Simulation summary

CaAcAl3O7 [P21] by r²SCAN -> mean electron effective mass 0.45 m_e
CaY2In [P4/mmm, #123] by r²SCAN -> nearest neighbours (Ca–Y) 3.46 Å, nearest neighbours (Y–In) 3.46 Å
Sr3Ga2Sn4 [C2/m] by r²SCAN -> mean Bader charge (Sr) 1.36 e, mean Bader charge (Ga) -0.26 e, mean Bader charge (Sn) -0.89 e
Ba3Al2Bi4 [C2/c, #15] by HSE -> calculated band gap 0.78 eV
CaAu2Si [Cmcm, #63] by r²SCAN -> states at the Fermi level 0.28 per eV per atom
Sr5CaZn4 [P4/mmm, #123] by r²SCAN -> electrons per atom (filled shells, Zn 3d) 10, band centre from the Fermi level (filled shells, Zn 3d) -7.18 eV
Rb2K2HgSb2 [R-3m, #166] by r2SCAN with spin–orbit coupling -> valence spin splitting 0.00 meV, valence spin splitting coefficient α 0.00 eV Å, conduction spin splitting 0.00 meV, conduction spin splitting coefficient α 0.00 eV Å
Sc6RuAs2 [P-62m] by r²SCAN -> interband ε2 (3 eV) 14, interband ε2 (5 eV) 7.7
Ca3Zn9In2 [Immm, #71] by r²SCAN -> width of hyperbolic range 0.00 eV, mean interband ε2 from 800 to 2500 nm 49
MnSbO4 [Cmmm, #65] by HSE -> calculated band gap 3.42 eV
Cs3HoEr2S6 [C2/m, #12] by r2SCAN+rVV10 (remark: 4f levels left out) -> energy above hull 3 meV/atom, density 5.38 g/cm³
Nb3W2Mo [Imma, #74] by r²SCAN -> mean Bader basin volume (Nb) 14.6 Å³, mean Bader basin volume (W) 19.5 Å³, mean Bader basin volume (Mo) 17.9 Å³
KNp2S4 [P2/m, #10] by r2SCAN+rVV10 -> states at the Fermi level 0.19 per eV per atom
Mg2PtSn [P6_3/mmc, #194] by r²SCAN -> bulk modulus 94 GPa
SrSnTa2O7 [I-4m2] by r²SCAN -> electrons per atom (filled shells, O 2p) 5.0, band centre from the valence band top (filled shells, O 2p) -4.36 eV
Y2AgAu2 [P4/mbm, #127] by r²SCAN -> mean Bader basin volume (Y) 15.6 Å³, mean Bader basin volume (Ag) 26.2 Å³, mean Bader basin volume (Au) 28.5 Å³